pentaniobium trisilicide (Nb5Si3) (I4/mcm) / r2SCAN+D4 / unit-cell edge length a 6.574 Å / length of lattice vector c 11.856 Å; vs experiment: a = 6.571, c = 11.889 Å (α, Cr5B3 type)